Calculated properties

Crystal & Space group & Theory & Result \\
\hline
Hg$_{2}$Sr$_{5}$ & C2/c & DFT-r2SCAN & highest magnetic moment on any atom 0.18 μ_B; magnetisation μ$_{0M}$ 0.05 T; magnitude of the spin polarization at the Fermi level 3 % \\
Mo$_{2}$W$_{5}$V$_{4}$ & C2/m & DFT-r2SCAN & formation energy per atom -0.10 eV per atom \\
Sc$_{2}$ZnS$_{4}$ & Fd$\bar{3}$m & HSEsol & volume per atom 20.2 Å³ per atom \\
Mn$_{2}$CeSi$_{2}$ & I4/mmm & DFT-r2SCAN & calculated band gap 0.00 eV \\